First-principles data

DFT (LDA) predicts that ordered HgS0.6Se0.4 (space group #160) has a cell volume per atom of 26.1 A^3/atom.
PBE+U predicts that K3FeSi2O7 (space group #194) has a cell volume per atom of 14.2 A^3/atom.
DFT (LDA) gives ordered W0.5Mo0.5STe (space group #8) ((100) biaxial strain, ε = +1.5%) a cell volume per atom of 21.4 A^3/atom.
SevenNet-l3i5+D3(BJ) (machine-learned potential) predicts that BaCdOS (space group #160) has a cell volume per atom of 21.3 A^3/atom.
DFT-PBEsol gives ordered LiTa0.5Nb0.5O3 (space group #146) ((11-20) biaxial strain, ε = +1.5%) a cell volume per atom of 10.7 A^3/atom.
DFT-PBE gives MnCoPdNi (space group #25) ((010) biaxial strain, ε = -1%) a cell volume per atom of 12.7 A^3/atom.
DFT (LDA) gives Sn2Ge5S7 (space group #12) a cell volume per atom of 20.1 A^3/atom.
MACE-MPA-0 (machine-learned potential) gives RuCo2Si6 (space group #164) ((11-20) biaxial strain, ε = +2%) a cell volume per atom of 13.9 A^3/atom.